DFT results

When B2 BrCs is calculated with PBEsol, the lattice constant a is 4.247 Å, the mass per unit volume is 4.614 g/cm^3, the average nearest-neighbor distance is 3.678 Å and the mean Br–neighbor distance (8 nearest neighbors) is 3.678 Å. In experiments on BrCs (Pm-3m), a = 4.296 Å (CsCl type) and the density is 4.44 g/cm³ (CsCl type, 293 K).

We ran PET-OMat-S (machine-learned potential) on HfNb3O8 in Pmmm and found that its volume is 12.5 Å^3/atom.

When a V_{Al}[0] center (site 4 of 7) in Al7AsP6 in Cm (supercell size: 42 atoms, reference: pure elements) is calculated with WC (remark: doubtful: it includes the strain energy of another functional's geometry), the formation energy E_f is 4.85 eV.

When the (11-20) surface of In5P3Sb2 in R3m (8.7 Å film) is calculated with PBE (remark: doubtful: it includes the strain energy of another functional's geometry), the surface energy per unit area is 0.36 J m-2.

We ran PBE on O12Sb3Sr5 in P-1 and found that its heat of formation is -2.23 eV/atom.

When a neutral Ge vacancy in Si4GeC3 in P-43m (32-atom cell, from the pure elements) is calculated with PET-MAD-S 1.6 (machine-learned potential), the formation energy E_f is 1.47 eV.

When a Pt_{Ge}[0] center in ordered TiPtSi0.5Ge0.5 in P-4m2 (supercell size: 24 atoms, reference: pure elements) is calculated with SevenNet-0 (machine-learned potential), the formation energy E_f is 0.69 eV.

We ran HSE06@PBE on a 2D form of ordered Sb2S1.5Te1.5 in Cm (1L nanosheet) and found that its calculated lowest direct bandgap is 1.190 eV.